one H2O molecule on free-standing monolayer 1H-WSe2 with two Se vacancies, one in each face and as close as they can be was studied in r²SCAN+rVV10 (remark: r2SCAN+rVV10 missed its lab check on the few such cases measured; the molecule can also react with the sheet), where its adsorption energy at the physisorption minimum (negative for binding) equals -0.272 eV.

Within r²SCAN with HSE06 band edges, an interstitial sodium atom (Na_i) in GaAl7N8 in Cm (ordered alloy, under the most favorable growth conditions for the defect, Δμ_Na = -0.15 eV relative to the elemental phase) (remark: a lower state may be missing; not checked against measurements) is found to have an E_form at the VBM (q = +1) of 1.90 eV and an E_form (E_F at midgap) of 4.51 eV.

Within DLPNO-CCSD(T)/CBS//B3LYP-D4 plus ωB97M-V/SMD solvation, the HF2⁻-induced splitting of the Si–N bond of the water-solvated silicon nitride cluster Si(NH2)2(OH)-NHSiH3 (extra explicit waters: 3, etchant: 1 M, mechanism: associative) (remark: this method missed its lab check; probably overstates the barrier, as another protonated group would leave first; ωB97M-V's Si-N barriers are far below those from measured etch rates) is found to have a largest free energy barrier at 25 °C measured from the reactants or any preceding minimum of 87.6 kJ/mol and a decadic logarithm of the Eyring–Polanyi rate per bond in s⁻¹ at 25 °C with etchant at 1 mol dm⁻³ of -2.6.

Within transition-state theory on optB88-vdW//r²SCAN+rVV10, HfCl4 adsorbed on bare (10-10) face of ruthenium (0.92 nm² of surface per supercell) (remark: not checked against measurements; its electronic state is in doubt; r2SCAN+rVV10's magnetism here may be an artefact) is found to have an E_a(molecular desorption, 250 °C) in the Arrhenius rate law of 3.75 eV, a decadic logarithm of the molecular desorption rate constant in s⁻¹ at 150 °C of -27.2, a decadic logarithm of the molecular desorption rate constant in s⁻¹ at 250 °C of -18.6, a decadic logarithm of the molecular desorption rate constant in s⁻¹ at 350 °C of -12.8 and a decadic logarithm of the molecular desorption rate constant in s⁻¹ at 450 °C of -8.6.

A surface Ni atom (bonded to 4 Si, and to S of the adsorbate; 0.2 Å above the adsorbate-free surface's top heavy atom) beside intact adsorbed MeSH on bare (010) surface of NiSi (space group Pnma, b < a and b < c) (surface coverage 0.89 nm⁻²) was studied in r²SCAN ΔSCF on r²SCAN+rVV10 geometries (remark: its lab check passed, but had no case like this; the thin slab distorts; the surface is metastable, as it has a lower form; its calibration, in a metal, may not carry over; at best metastable, as a reacted form is lower), where its BE(Ni 2p3/2) relative to the Fermi edge with single-line experimental calibration equals 853.07 eV.

Within a collision-limit estimate on ωB97M-V//PBE0-D3(BJ), the gas-phase reaction [Be(NEt2)2]2 → 2 Be(NEt2)2 (remark: not checked against measurements) is found to have a log10 k_∞ (s⁻¹), upper bound, 200 °C of -0.1, a log10 k_∞ (s⁻¹), upper bound, 300 °C of 3.8 and a log10 k_∞ (s⁻¹), upper bound, 400 °C of 6.5.

the sublimation of CdI2 (layered structure, space group P-3m1, 1 formula unit per primitive cell) was studied in rev-vdW-DF2 (remark: this method missed its lab check on differences between like compounds; probably too high, as the crystal has no thermal expansion or disorder), where its sublimation entropy ΔS_sub at 298 K and 1 bar equals 165 J/(mol K).

Within DD-RSH-CAM, an interstitial cobalt atom (Co_i) in cassiterite (SnO2) (remark: a lower state may be missing; less sure for a partly filled d or f shell; the host's gap may be too wide; this method missed its lab check) is found to have a (3+/2+) defect level above the top of the valence band of 1.57 eV and a (3+/2+) defect level below the bottom of the conduction band of 2.57 eV.

Within ωB97M-V//ωB97X-D3(BJ), the gas-phase dissociative electron attachment e⁻ + SiMe(OEt) → Si(OEt) + CH3⁻ (remark: not checked against measurements) is found to have a thermochemical reaction threshold ΔE(0 K) of 3.16 eV.

Within DFT (PBEsol), Dy-substituted wurtzite AlN (16.7% cation-site substitution) (unstressed single-domain crystal, disorder represented by a single Al40Dy8N48 quasirandom cell) (remark: not checked against measurements) is found to have a piezoelectric coefficient e33 of 1.81 C m⁻², a piezoelectric coefficient e31 of -0.74 C m⁻², a piezoelectric coefficient e15 of -0.39 C m⁻² and an effective e31 of a clamped film of -1.52 C m⁻².

(cyclopentadienyl)trimethoxohafnium adsorbed on a full inhibitor layer of bis(dimethylamino)dimethylsilane (bound by SiMe2(NMe2)2 + H* → SiC4H12N* + C2H7N; 2.1 per nm²), less one molecule per cell, on a-SiO2 slab with 4.1 surface OH per nm² (surface cell area 1.45 nm², p = 10 Pa) was studied in transition-state theory on optB88-vdW//r²SCAN+rVV10 (remark: not checked against measurements; one patch of a glass that a learned potential made; the reference layer relaxed to a lower form; the slab has a lower form; with estimated vibrations), where its log10 θ_eq of the intact molecule at 250 °C, neglecting reactions equals -4.2.

Within r²SCAN+rVV10 + transition-state theory with a kT/h prefactor, a regular Zn-O bond near the interface of amorphous SiO2 on amorphous InGaZnO4 (model 2) (0.1 Å into the amorphous SiO2 from interface 1, total charge 0, reaction: Zn-O + H2O → Zn-OH + H-O) (remark: one path at one site in one model; not checked against measurements) is found to have a log10 of the reverse-reaction rate per second with zero-point vibrational energy correction, 125 °C of 5.2 and a log10 of the reverse-reaction rate per second with zero-point vibrational energy correction, 400 °C of 8.6.